DFT results

H_i close to the Ge(001)–SiO2 boundary, d = 5.6 Å from interface 2 into a-SiO2, bonding: 1 O (q = +1), 1 Si (q = -1)
functional: r²SCAN
remark: one site in one model; one charge is only metastable; the same calculation in HSE06 missed its lab check
thermodynamic transition level ε(0/-1) relative to the Ge valence band maximum: -0.16 eV

a regular Ge-Ge bond with added 2 F near the interface of GeO2 on Ge(001), 1.1 Å into the Ge from interface 1
functional: HSE06
remark: one site in one model; one charge is only metastable; includes a wider rearrangement of the stack; this method missed its lab check
thermodynamic transition level ε(+2/+1) relative to the Ge valence band maximum: -0.10 eV
thermodynamic transition level ε(+2/0) relative to the Ge valence band maximum: -0.62 eV
thermodynamic transition level ε(+1/0) relative to the Ge valence band maximum: -1.13 eV

B_Ge at a Ge dangling-bond site backed by three Ge atoms near the Ge(001)/HfO2 interface, in the germanium layer, 0.6 Å away from interface 2 with HfO2, bottom (001) face
functional: HISS
remark: one site in one model; the same calculation in HSE06 missed its lab check
thermodynamic transition level ε(0/-1) relative to the Ge valence band maximum: 0.78 eV

an O vacancy near the interface of Al2O3 on Ge(001), 0.6 Å into the amorphous Al2O3 from interface 2, the lower (001) face of Ge against Al2O3, at a site bonded to 1 Al + 2 Ge
functional: r²SCAN
remark: one site in one model; one charge is only metastable; the same calculation in HSE06 missed its lab check
thermodynamic transition level ε(0/-1) relative to the Ge valence band maximum: 1.21 eV

Ge vacancy near the Ge/Si(001) interface with the Ge pseudomorphic, 2.2 Å on the Ge side of interface 1, site bonded to 4 Ge atoms
functional: TASK
remark: one site in one model; the same calculation in HSE06 missed its lab check
thermodynamic transition level ε(-1/-2) relative to the Ge valence band maximum: 0.23 eV